DFT results

Q: What does HISS give for Au on Si's site next to interstitial Li in diamond cubic Si in Fd-3m (net spin 2 μB at charge 0 and 1 μB at charge -1) (remark: the spin is unsure; the carrier changes its orbital on the way; such barriers missed their lab check, and real ones can be far lower)?
A: The activation barrier for capture of an electron at charge 0, Marcus model is 0.31 eV and the ΔE_b for h⁺ capture (Marcus), initial charge state -1 is 1.26 eV.